At the TM level, tetragonal Na2AlGaSe4 (I-42m) shows a formation energy from the elements of -0.97 eV/atom.
According to rMS-RPBEl, cubic Nb3AuN (Pm-3m) has a formation energy from the elements of -0.55 eV/atom.
According to DFT-LDA, hexagonal W2Ru3Pt3 (P-6m2) has a formation energy from the elements of -0.20 eV/atom.
At the DFT (PBEsol) level, Li2MgZnSb2 (P-4m2) shows a formation energy from the elements of -0.44 eV/atom.
At the r2SCAN meta-GGA level, tetragonal Mg9InSi2 (P4/mmm) shows a formation energy from the elements of -0.02 eV/atom.
According to DFT-LDA, orthorhombic MnCoPtNi (Pmmm) (remark: doubtful: it includes the strain energy of another functional's geometry) has a formation energy from the elements of 0.02 eV/atom.
According to DFT-LDA, AgSeF6 (Fm-3m) has a formation energy from the elements of -1.53 eV/atom.
At the SOGGA level, tetragonal Ba4Ge3O10 (I4/mmm) shows a formation energy from the elements of -2.34 eV/atom.
At the r2SCAN meta-GGA level, monoclinic Co3Pt6CuNi2 (C2/m) shows a formation energy from the elements of -0.09 eV/atom.
At the HSE06 hybrid DFT level, tetragonal ZrPd2Cu (I4/mmm) shows a formation energy from the elements of -0.74 eV/atom.
At the SOGGA11 level, cubic MgTiPtPd (F-43m) shows a formation energy from the elements of -0.79 eV/atom.
At the TM level, tetragonal Sr4SbTe2Cl (I4/mmm) shows a formation energy from the elements of -1.72 eV/atom.
At the optPBE-vdW level, Ta3TiV2C6 (P3m1) shows a formation energy from the elements of -0.66 eV/atom.
At the rVV10 level, TaSnS3Se (P3m1) shows a formation energy from the elements of -0.56 eV/atom.
At the SCAN level, orthorhombic ZrNbV2N4 (Pmm2) (remark: doubtful: it includes the strain energy of another functional's geometry) shows a formation energy from the elements of -1.34 eV/atom.
According to SevenNet-0 (machine-learned potential), tetragonal NdIrSi3 (I4mm) has a formation energy from the elements of -0.83 eV/atom.
According to DFT (PBEsol), MgCd2Ge3As6 (C2) has a formation energy from the elements of -0.05 eV/atom.
At the PET-OMAD-S (machine-learned potential) level, tetragonal SrMg2InSn (I4mm) shows a formation energy from the elements of -0.41 eV/atom.
At the HSE06 hybrid DFT level, TiZrNi (I4mm) (remark: doubtful: it includes the strain energy of another functional's geometry) shows a formation energy from the elements of -0.21 eV/atom.
At the BEEF-vdW level, Cd3Sc3Sb3SeS2 (Cm) shows a formation energy from the elements of -0.63 eV/atom.
According to r2SCAN meta-GGA, hexagonal HfZrMoN3 (P-6m2) has a formation energy from the elements of -1.24 eV/atom.
At the DFT-LDA level, Rb2ZnGeSe4 (I-42m) shows a formation energy from the elements of -0.81 eV/atom.
According to HSE06 hybrid DFT, rhombohedral Ti4ZrV3C4 (R3m) has a formation energy from the elements of -0.64 eV/atom.
According to LDA+SOC, tetragonal IrPd3 (I4/mmm) (remark: doubtful: it includes the strain energy of another functional's geometry) has a formation energy from the elements of 0.11 eV/atom.